{"formula": "HgZnS₂", "sg": "P3m1, #156", "case": "As_{S} (site 1 of 6), 1 out of 18", "xc": "GGA-PBEsol", "substitution energy [eV]": 1.61}
{"formula": "ZrTa₂C₃", "sg": "P3̄m1, #164", "case": "vanadium-for-Zr substitution, 1 out of 4", "xc": "r²SCAN+rVV10", "substitution energy [eV]": 1.86}
{"formula": "TiMoN₂", "sg": "P6₃/mmc, #194", "case": "vanadium-for-Mo substitution, 1 out of 8", "xc": "GGA-PBE", "substitution energy [eV]": -0.87}
{"formula": "BiSbS₃", "case": "Sn_{Bi} in a sheet, 1 out of 4", "xc": "GGA-PBE", "substitution energy [eV]": 0.31}
{"formula": "Fe₆PtPd", "sg": "P4/mmm, #123", "case": "Pb_{Pt}, 1 out of 4", "xc": "PET-OMat-S (machine-learned potential)", "substitution energy [eV]": 2.25}
{"formula": "β-BiI", "sg": "C2/m", "case": "Te substituting for I (site 1 of 2), 1 in 12", "xc": "PBE+D3(BJ)", "remark": "doubtful", "substitution energy [eV]": 1.14}
{"formula": "ThCr2Si2-type BaPd₂As₂", "case": "Sr_{Ba}, 1 out of 5", "xc": "r²SCAN", "substitution energy [eV]": -0.02}
{"formula": "Cd₂Zn₃S₃Te₂", "sg": "R3m, #160", "case": "Sb_{Te} (site 2 of 2), 1 out of 8", "xc": "r²SCAN+D3(BJ)-ATM", "substitution energy [eV]": 1.52}
{"formula": "Ge₃Si₂C", "sg": "Cm, #8", "case": "Bi_{Ge} (next to 1 C), 1 out of 18", "xc": "PET-MAD-S 1.6 (machine-learned potential)", "substitution energy [eV]": 1.90}
{"formula": "Cu₄InAu₃Sn₄", "sg": "P4mm, #99", "case": "Pd_{Au} (site 3 of 3), 1 out of 6", "xc": "PET-OMat-S (machine-learned potential)", "substitution energy [eV]": -0.25}
{"formula": "V₂AlO₄", "sg": "Imma, #74", "case": "Mn_{V} (6-fold site), 1 out of 8", "xc": "AM05", "remark": "doubtful: it includes the strain energy of another functional's geometry", "substitution energy [eV]": 1.33}
{"formula": "In2AlGaSb3As", "sg": "P1", "case": "Si substituting for In (next to 1 As and 3 Sb), 1 in 8", "xc": "MACE-MPA-0 (machine-learned potential)", "substitution energy [eV]": 0.88}
{"formula": "Zr2TiSnN4Cl4", "sg": "Fmm2", "case": "Hf substituting for Zr, 1 in 6", "xc": "PET-OMat-S (machine-learned potential)", "remark": "doubtful: it includes the strain energy of another functional's geometry", "substitution energy [eV]": -0.21}
{"formula": "double perovskite barium magnesium tungstate", "case": "Nb_{W}, 1 out of 4", "xc": "PW91", "remark": "doubtful: it includes the strain energy of another functional's geometry", "substitution energy [eV]": 0.47}
{"formula": "IrPdGe", "sg": "P4/nmm, #129", "case": "Zn_{Pd}, 1 out of 8", "xc": "GGA-PBE", "remark": "doubtful: it includes the strain energy of another functional's geometry", "substitution energy [eV]": -0.44}
{"formula": "MgY2", "sg": "R32", "case": "La substituting for Y (next to 4 Mg and 8 Y), 1 in 16", "xc": "MACE-MPA-0 (machine-learned potential)", "substitution energy [eV]": -0.02}